DFT results

[HSE06] IrRu4 in #187, Pd_Ru (site 1 of 5), with 4.17% palladium: near-Fermi-level density of states (DOS, window half-width ≈ 0.4 eV) = 0.637 states/eV per atom
[r2SCAN] LaNa2S2Te2Y in #10: volume per atom = 29.4 Å3/atom
[WC] ordered Ge0.5Si2.5C(11-20) slab in #156, slab thickness = 8.4 Å: electron work function = 4.52 eV
[HSE06] Br4RaSr in #166, V_Br^{0} (10-fold site), 24-atom simulation cell: computed largest energy gap near the Fermi level = 4.199 eV, computed energy gap between occupied and unoccupied states = 0.425 eV, total spin moment per cell = 1 Bohr magnetons, highest spin magnetic moment among all atomic sites = 0.031 Bohr magnetons
[HSE06] ordered Zr0.5Ti0.5Zn2 in #216, Li_Zn, substituted fraction x = 1/16: substitution energy = 0.55 eV
[r2SCAN] Ba3NF3 in P21/m: computed band gap E_g = 1.55 eV
[HSE06] FePt4Zn(110) slab in #123, slab thickness = 5.8 Å: near-Fermi-level density of states (DOS, window half-width ≈ 0.2 eV) = 0.407 states/eV per atom, degree of spin polarisation around E_F = -18.23 %, highest spin magnetic moment among all atomic sites = 3.772 Bohr magnetons
[PBEsol] Ag2MgPt5 in #139: ΔE_f = -0.26 eV atom⁻¹